Calculated properties

formula, symmetry, system, functional, remark, result
ZnNiY2, #225, -, DFT-r2SCAN, -, magnetic moment per atom 0.00 μB/atom
Ni2SrKH6, #225, -, DFT-r2SCAN, -, V/N 9.7 Å^3/atom
ZnAg2SiTe4(102), #82, -, DFT-r2SCAN, -, γ_surf 0.34 J/m2
Ta2YN4, #63, -, DFT-r2SCAN, -, K_0 268 GPa
ZnHgSe2, #33, temperature: 300, DFT-r2SCAN, -, "max. principal κ_L (300 K, BTE, r2SCAN) 0.86 W/m·K; isotopically pure average lattice thermal conductivity at room temperature (r2SCAN, BTE) 0.80 W/m·K; four-phonon scattering fraction for heat-carrying modes at room temperature from the Boltzmann transport equation with r2SCAN 26.0 %; mean free path above which phonons carry half of the heat at room temperature (Boltzmann transport, r²SCAN) 24.0 nm; lattice thermal conductivity along the a axis at room temperature from the Boltzmann transport equation with r2SCAN 0.75 W/m·K; b-axis lattice thermal conductivity at room temperature from the Boltzmann transport equation with r2SCAN 0.86 W/m·K"
Ga4As3P, P-43m, -, DFT-r2SCAN, -, K_0 76 GPa
TiAlScO5(100), #38, -, DFT-r2SCAN, -, γ_surf 1.20 J/m2
Ni3O4, #65, -, r2SCAN+U, -, "phonon mean free path at 50% cumulative lattice thermal conductivity at room temperature (BTE, r2SCAN+U) 59.2 nm; r2SCAN+U BTE 4ph share of heat-carrying phonon scattering at room temperature 3.5 %"
HfSi2O6, #15, -, DFT-r2SCAN, -, V/N 12.7 Å^3/atom
HfTe, #129, -, r2SCAN+rVV10, -, V/N 24.7 Å^3/atom
CrMnCsF7, #5, temperature: 300, Boltzmann equation in r2SCAN+U, without scattering by spins, "r2SCAN+U BTE lattice thermal conductivity κ_lat at room temperature, averaged over x, y and z 1.50 W/m·K; smallest principal value of the r2SCAN+U lattice thermal conductivity tensor at room temperature 0.74 W/m·K; lattice thermal conductivity anisotropy κ_max/κ_min at room temperature (r2SCAN+U) 2.6"
Ag2Ti2VO10P, #33, temperature: 300, r2SCAN+rVV10, -, "max. principal κ_L (300 K, BTE, r2SCAN) 1.08 W/m·K; isotopically pure average lattice thermal conductivity at room temperature (r2SCAN, BTE) 1.00 W/m·K; four-phonon scattering fraction for heat-carrying modes at room temperature from the Boltzmann transport equation with r2SCAN 15.2 %; mean free path above which phonons carry half of the heat at room temperature (Boltzmann transport, r²SCAN) 0.9 nm; lattice thermal conductivity along the a axis at room temperature from the Boltzmann transport equation with r2SCAN 0.85 W/m·K; b-axis lattice thermal conductivity at room temperature from the Boltzmann transport equation with r2SCAN 1.08 W/m·K"
Be2ZnHgS4(102), #121, -, DFT-r2SCAN, -, γ_surf 0.41 J/m2
TiWIr2Pt2Zn2, P-4m2, -, "Meep, on r2SCAN", -, contrast of the reticle's dense line/space pattern 93.8 %; mask-induced best-focus difference between two pitches 9.1 nm
V2TiO6(100), #136, -, DFT-r2SCAN, -, work function φ 5.57 eV
Sn3InRbGe2, #36, "temperature: 300, bands: hse06, doping: 19", "Boltzmann transport at a constant relaxation time (r2SCAN's bands fitted to HSE06's, with spin-orbit coupling)", -, "S (n_e = 10¹⁹ cm⁻³, T = 300 K, constant τ) -158 uV/K; m*_cond (10¹⁹ electrons/cm³, 300 K) 0.14 m_e; electron Fermi-surface complexity factor (carrier density 10¹⁹ cm⁻³, T = 300 K) 3.3; n-type PF_max (300 K, τ = 10 fs) 5.5 μW/(cm K²); maximum n-type power factor along the best axis at room temperature (τ = 10 fs) 10.4 μW/(cm K²); n-type power factor anisotropy at room temperature (best-axis peak over worst-axis value at the same doping) 6.3"